{"compound": "β-Zn2V2O7", "space_group": "C2/m", "system": "(110) surface, 5.0 Å film", "method": "LDA+U", "electron affinity [eV]": 5.2}
{"compound": "rock-salt lead(II) selenide", "system": "(001) surface, 6.1 Å thick", "measured": "PbSe (Fm-3m): electron affinity = 4.2 eV", "method": "HSE06@PBE", "electron affinity [eV]": 3.0}
{"compound": "rock-salt sodium hydride", "system": "(001) surface, 21.6 Å thick", "method": "GGA-PBEsol", "electron affinity [eV]": 0.9}
{"compound": "indium(III) arsenide", "system": "(110) film, thickness ≈ 9 Å, Sb substituted for the outermost As", "method": "PBE+D3(BJ)", "electron affinity [eV]": 3.8}